Computed values

We ran r2SCAN+rVV10 on antiperovskite Ca$_{3}$OPb (ε_[110] = +2%, uniaxial) and found that its strain-induced change in total energy is 3.407 meV per atom and its uniaxial stress (tension positive) is 2.303 GPa. We ran GGA-PBE on BBaMnPd$_{3}$ [No. 62] and found that its E$_{form}$ is -0.30 eV/atom. We ran r²SCAN on Cl$_{6}$K$_{2}$W [No. 225] and found that its mean atomic volume is 26.1 Å3/atom. We ran LDA+U on AuCuK$_{2}$O$_{4}$ [No. 38] (remark: doubtful: it relaxed to a cell whose proportions differ from the given one's by over 8%; without LO-TO splitting) and found that its top zone-centre optical mode is 648 cm^-1. When ordered Ga$_{0.5}$Al$_{0.5}$As$_{0.5}$Sb$_{0.5}$ [No. 160] is calculated with GGA-PBE, the calculated bandgap energy is 0.27 eV. When ordered Zr$_{0.75}$Hf$_{0.25}$O$_{2}$ [No. 166] (P = 20 GPa) is calculated with PET-OMat-S (machine-learned potential), the mean atomic volume is 10.3 Å3/atom. We ran LDA on a two-dimensional structure of Br$_{6}$GeHg and found that its calculated smallest valence-to-conduction band gap at the same k-point is 1.354 eV. We ran rev-vdW-DF2 on BGaN$_{2}$ [No. 187] (remark: doubtful) and found that its harmonic average of the effective mass of holes over crystal directions is 0.516 m_0.